{"compound": "orthorhombic strontium zincate", "space_group": "Pnma", "method": "r2SCAN+rVV10, without spin-orbit coupling, averaged at 300 K, over all directions", "avg. mh* [mₑ]": 2.23}
{"compound": "monoclinic HfCu2Ca2S5", "space_group": "C2/m", "method": "r2SCAN, without spin-orbit coupling, averaged at 300 K, over all directions", "avg. mh* [mₑ]": 0.91}